First-principles data

Crystal	Space group	Method	Shear modulus [GPa]	E [GPa]	experimental value
Li5Fe4SiO4(PO4)3	P1	r2SCAN+U	26	68	-
L12 CoNi3	-	DFT (r2SCAN)	92	241	-
MgNb2B2	P4/mbm	DFT (r2SCAN)	133.7	322	-
phenacite-type germanium(IV) nitride	-	DFT (r2SCAN)	88	230	Ge3N4 (γ, spinel, Fd-3m): shear modulus = 141 GPa (nanoindentation)
HfZr3W2Re6	Cm	DFT (r2SCAN)	76	207	-
Al2SiO5	C2/c	DFT (r2SCAN)	111	278	Al2SiO5 (sillimanite, Pnma): shear modulus = 92.86 GPa (single crystal, isotropic average), Young's modulus = 236 GPa (single crystal, isotropic average)
Zr2MoN3	P-62m	DFT (r2SCAN)	144	363	-
Ni2Fe10O15(SeO3)2	R32	r2SCAN+U+rVV10	52	131	-
CuFeIn2O5	P-6m2	r2SCAN+U	47	129	-
Ta4CoN2	Cmcm	DFT (r2SCAN)	118	312	-
CaV4O9	P4/n	r2SCAN+U	47	113	-
Ca2PtHgAs2	Pmmn	DFT (r2SCAN)	20	54	-